cubic ZnTe, As(Te) defect, q = -1, n_def = 1 × 10²⁰ cm⁻³, no scattering by free carriers
functional: PBEsol (partly with r²SCAN force constants) + T-matrix and Boltzmann transport
remark: the same calculation in r2SCAN missed its lab check on dopants that give free carriers
mean phonon-defect scattering rate τ⁻¹ at 0.5 THz from the mass perturbation VM alone: 0.016 ns⁻¹
mean phonon-defect scattering rate τ⁻¹ at 1 THz from the mass perturbation VM alone: 0.36 ns⁻¹
mean phonon-defect scattering rate τ⁻¹ at 1.5 THz from the mass perturbation VM alone: 3.8 ns⁻¹
mean phonon-defect scattering rate τ⁻¹ at 2 THz from the mass perturbation VM alone: 7.2 ns⁻¹

wurtzite ZnO, Pb(Zn) defect, N_defect = 1E+20 cm-3, zero defect charge
functional: r²SCAN + T-matrix and Boltzmann transport
remark: this method missed its lab check
mean phonon-defect scattering rate τ⁻¹ at 1.5 THz from the mass perturbation VM alone: 13 ns⁻¹
mean phonon-defect scattering rate τ⁻¹ at 2 THz from the mass perturbation VM alone: 100 ns⁻¹
mean phonon-defect scattering rate τ⁻¹ at 3 THz from the mass perturbation VM alone: 29 ns⁻¹
mean phonon-defect scattering rate τ⁻¹ at 4 THz from the mass perturbation VM alone: 27 ns⁻¹